TiIr2RhAl4 (R-3m), (11-20) surface, 6.4 Å film by hybrid DFT (HSE06) (remark: not the ground state; doubtful: it includes the strain energy of another functional's geometry) -> surface energy σ 1.8 J/m²
BaMg3Ga2 (C2/m), (100) surface, 7.7 Å film by DFT (PBEsol) -> surface energy σ 0.7 J/m²
TaFeSi(100) (Pnma, #62), 9.2 Å thick by DFT (PBEsol) -> surface energy σ 3.4 J/m²
IrAl3(100) (P42/mnm, #136), 6.5 Å thick by DFT (r2SCAN) -> surface energy σ 2.0 J/m²
Ag2CdGeSe3Te(010) (Cm, #8), 4.2 Å thick by PET-OMAD-S (machine-learned potential) -> surface energy σ 0.4 J/m²
TaNbInC(11-20) (P-6m2, #187), 6.3 Å thick by hybrid DFT (HSE06) (remark: doubtful: it includes the strain energy of another functional's geometry) -> surface energy σ 2.4 J/m²
FrAuSe(100) (Cmcm, #63), 10.9 Å thick by hybrid DFT (HSE06) -> surface energy σ 0.1 J/m²
AgAs2(001) (P21/c, #14), 15.4 Å thick by PET-OMat-S (machine-learned potential) -> surface energy σ 0.6 J/m²